First-principles data

[HSE06] CuSbAs (P213), at 1 GPa: electronic density of states near the Fermi level (within about 0.4 eV) = 0.362 states/eV per atom
[r2SCAN] Ir8Li3ZnGe4 (I4/mmm): electronic density of states near the Fermi level (within about 0.4 eV) = 0.209 states/eV per atom
[PBEsol] BaLuP2O8 (P-3m1), -1% biaxial strain in the (0001) plane: electronic density of states near the Fermi level (within about 0.4 eV) = 0.748 states/eV per atom, strain energy Es = 1.399 meV/atom, average in-plane stress (σxx + σyy)/2 (tensile > 0) = -1.499 GPa
[rev-vdW-DF2] TiMo3S2Te6 (P3m1): electronic density of states near the Fermi level (within about 0.4 eV) = 0.364 states/eV per atom
[optB86b-vdW] Cu3IrCd8 (Pm-3m): electronic density of states near the Fermi level (within about 0.4 eV) = 0.404 states/eV per atom
[HSE12s] Co2PdPtNi8 (C2/m): electronic density of states near the Fermi level (within about 0.4 eV) = 0.237 states/eV per atom, spin polarization around the Fermi energy = -20.11 %, maximum local spin moment = 2.578 Bohr magnetons
[vdW-DF2] La4FeCuCo2Ge8 (Cm), external pressure of 2.5 GPa: electronic density of states near the Fermi level (within about 0.4 eV) = 0.574 states/eV per atom
[r2SCAN] Pd2GaS3 (Cm): electronic density of states near the Fermi level (within about 0.4 eV) = 0.301 states/eV per atom
[mBEEF] Al5Ga3P4As4 (P1), -4.5% uniaxial strain along [100], other dimensions held: electronic density of states near the Fermi level (within about 0.4 eV) = 0.225 states/eV per atom
[LDA] Ti2Re2S7Se (P3m1), external pressure of 2 GPa: electronic density of states near the Fermi level (within about 0.4 eV) = 0.648 states/eV per atom, maximum local spin moment = 0.001 Bohr magnetons
[r2SCAN] Au7Ag2In2 (C2/m), +1% uniaxial strain along [001]: electronic density of states near the Fermi level (within about 0.4 eV) = 0.274 states/eV per atom
[HSE06] Cu6AgAuZn4 (I4/mmm): electronic density of states near the Fermi level (within about 0.4 eV) = 0.223 states/eV per atom
[PBEsol] Mg6Ni8ZnCd (Cmmm): electronic density of states near the Fermi level (within about 0.4 eV) = 0.420 states/eV per atom
[r²SCAN+D3(BJ)] WV2MoSe8 (Cm): electronic density of states near the Fermi level (within about 0.4 eV) = 0.370 states/eV per atom
[HSE06] Ta6NbWC4N4 (Fmm2), -1% axial strain in the [010] direction: electronic density of states near the Fermi level (within about 0.4 eV) = 0.346 states/eV per atom
[TASK] V4S5Se2Te (P3m1): electronic density of states near the Fermi level (within about 0.4 eV) = 0.208 states/eV per atom, spin polarization around the Fermi energy = 44.89 %, maximum local spin moment = 1.349 Bohr magnetons
[HSE06] Ba3La6Fe2Co (P-31m): electronic density of states near the Fermi level (within about 0.4 eV) = 0.870 states/eV per atom
[LDA] 9R-BaRuO3 (R-3m), +1.5% uniaxial strain along [1-100], other dimensions held: electronic density of states near the Fermi level (within about 0.4 eV) = 0.610 states/eV per atom
[LDA] Y2NiPdAs2 (Pmc2_1): electronic density of states near the Fermi level (within about 0.4 eV) = 0.431 states/eV per atom
[HISS] SrScS2 (R-3m): electronic density of states near the Fermi level (within about 0.4 eV) = 0.345 states/eV per atom
[TM] LiMgAu8Zn2Ga4 (I4/mmm), lattice fixed to that of LiMgRh8Zn2Ga4: electronic density of states near the Fermi level (within about 0.4 eV) = 0.175 states/eV per atom
[HSEsol] MnFe8Co3Ni4 (P4mm): electronic density of states near the Fermi level (within about 0.4 eV) = 0.462 states/eV per atom, spin polarization around the Fermi energy = -58.36 %, maximum local spin moment = 3.408 Bohr magnetons
[LDA] In5AlN3Sb3 (P3m1): electronic density of states near the Fermi level (within about 0.4 eV) = 0.319 states/eV per atom
[SCAN+rVV10] Ir21B6Sn2 (Fm-3m), at 10 GPa: electronic density of states near the Fermi level (within about 0.4 eV) = 0.571 states/eV per atom